DFT results

Na₃SbS₄ (001) (I4̄3m), 14.2 Å slab by SevenNet-l3i5+D3(BJ) (machine-learned potential) => specific surface energy 0.42 J/m^2
TiVO₄ (010) (Cmmm), 9.9 Å slab by vdW-DF2 (remark: doubtful: it includes the strain energy of another functional's geometry) => specific surface energy 0.57 J/m^2
ZrOS (001) (P2₁3), 5.7 Å slab by DFT (LDA) (remark: doubtful: it includes the strain energy of another functional's geometry) => specific surface energy 1.46 J/m^2
zinc-blende AlP (110), 5.8 Å slab by SCAN (remark: doubtful: it includes the strain energy of another functional's geometry) => specific surface energy 1.13 J/m^2